{"formula": "In4Al4P5Sb3", "sg": "Pm", "case": "P_Sb^{0} (next to 1 Al and 3 In), 64-atom cell", "xc": "RS-DDH+SOC", "calculated widest gap near the Fermi level [eV]": 0.824, "calculated gap between filled and empty levels [eV]": 0.824}